compound, symmetry, system, functional, remark, result
Sc9Al3O2, P-3m1, -1.2% uniaxial strain along [11-20], PBEsol, -, "energy relative to the unstrained cell 1.239 meV/atom; uniaxial stress, positive in tension -1.840 GPa"
Na2H4GaO4Cl, P4/nmm, -, PBEsol, without LO-TO splitting, highest zone-center phonon frequency 3499 cm⁻¹